Computed values

crystal; case; functional; remark; barrier height measured from the adsorbed state [eV]; E_TS − E(separated reactants) [eV]
amorphous WO3 with 4.1 OH per nm² (a model of tungsten's native oxide), carrying the product of Mo(PhEt)2 → Mo(PhEt)* + PhEt; reaction Mo(PhEt)* + H2 → MoH(PhEt)* + H* (with that H on an atom that held the fragment), 1.46 nm² surface unit cell; HSE06-D3(BJ)//r2SCAN+rVV10; "not checked against measurements; a higher saddle may lie on the way; a lower path may exist; a spin crossing wasn't calculated; one patch of a glass that a learned potential made; the precursor's own reaction is doubtful"; 1.14; 1.01